DFT results

- SnZr in Pnma: r2SCAN average Bader volume of Zr 17.5 Å3, average Bader volume of Sn 28.5 Å3
- K$_{4}$Cu$_{3}$H$_{2}$As$_{4}$O$_{16}$ in P2$_{1}$/c: r2SCAN+U average Bader volume of K 19.6 Å3, average Bader volume of Cu 11.1 Å3, average Bader volume of H 1.3 Å3, average Bader volume of As 7.7 Å3, average Bader volume of O 15.8 Å3
- Al$_{4}$Au$_{2}$LaGe in P4/nmm: r2SCAN average Bader volume of La 22.4 Å3, average Bader volume of Au 35.6 Å3, average Bader volume of Al 8.5 Å3, average Bader volume of Ge 28.5 Å3
- Ni$_{4}$HoAs$_{2}$ in P4$_{2}$/mnm: r2SCAN average Bader volume of Ho 14.7 Å3, average Bader volume of Ni 11.8 Å3, average Bader volume of As 17.1 Å3
- Au$_{5}$As$_{3}$ in Amm2: r2SCAN average Bader volume of Au 20.0 Å3, average Bader volume of As 18.7 Å3
- Rh$_{7}$Fe in Fm$\bar{3}$m: r2SCAN average Bader volume of Fe 9.9 Å3, average Bader volume of Rh 14.1 Å3
- Ni$_{2}$LaSi in P6$_{3}$/mmc: r2SCAN average Bader volume of La 22.5 Å3, average Bader volume of Ni 15.1 Å3, average Bader volume of Si 17.2 Å3
- Zn$_{4}$Rh$_{5}$Mo in P4/mmm: r2SCAN average Bader volume of Mo 13.5 Å3, average Bader volume of Rh 16.0 Å3, average Bader volume of Zn 10.4 Å3
- Ti$_{4}$AlC$_{2}$Bi in P$\bar{6}$m2: r2SCAN average Bader volume of Ti 10.2 Å3, average Bader volume of Al 23.7 Å3, average Bader volume of C 14.0 Å3, average Bader volume of Bi 26.7 Å3
- MgAg5Au5 in P-1: r2SCAN average Bader volume of Mg 5.6 Å3, average Bader volume of Ag 18.0 Å3, average Bader volume of Au 20.9 Å3
- TiAg$_{2}$BaF$_{8}$ in P2/m: r2SCAN average Bader volume of Ag 20.8 Å3, average Bader volume of Ba 24.8 Å3, average Bader volume of Ti 6.5 Å3, average Bader volume of F 14.3 Å3
- HgAgNaBr$_{4}$ in Imma: r2SCAN+rVV10 average Bader volume of Na 9.2 Å3, average Bader volume of Ag 19.8 Å3, average Bader volume of Hg 27.0 Å3, average Bader volume of Br 36.6 Å3
- ZrYTe$_{3}$ in P2$_{1}$/m: r2SCAN+rVV10 average Bader volume of Y 16.5 Å3, average Bader volume of Zr 16.2 Å3, average Bader volume of Te 38.5 Å3
- Rh$_{3}$B in Imm2: r2SCAN average Bader volume of Rh 14.2 Å3, average Bader volume of B 6.1 Å3
- MoMnSb in F-43m: r2SCAN average Bader volume of Mo 16.7 Å3, average Bader volume of Mn 12.5 Å3, average Bader volume of Sb 21.6 Å3
- PdCo$_{2}$Y$_{3}$ in P4/mmm: r2SCAN average Bader volume of Y 15.7 Å3, average Bader volume of Co 23.6 Å3, average Bader volume of Pd 26.4 Å3